Calculated properties

[PBEsol] K4NaCl5 (C2/m), neutral Li interstitial, 30-atom supercell: maximum host-atom displacement = 0.408 Å
[LDA] CdZnO2 (P-4m2), neutral F interstitial, 32-atom supercell: maximum host-atom displacement = 1.518 Å